{"compound": "hydroxylated α-cristobalite SiO₂(101) (single silanols, 4.9 OH/nm²)", "system": "band of the Si-O stretch of OH bonded to Si (mixed with the bend of OH bonded to Si; motion of the slab's own bonds; 5 modes per cell) at the reacting site before the step O-H* + Hf(NEt2)4 → O-Hf(NEt2)3* + HNEt2, 1.6 nm² surface cell", "method": "rev-vdW-DF2", "mean internuclear distance r of the bonds taking part in the stretch [Å]": 1.644}